DFT results

Crystal & Space group & Case & Theory & Remark & Ionization potential [eV] \\
\hline
Ga2TeSe & R3m & sheet, 3 layers & r2SCAN+D4 & doubtful & 4.63 \\
cadmium chloride (CdCl2) & R-3m, #166 & 2D sheet, 3-layer slab & r2SCAN+D3(BJ) & - & 8.34 \\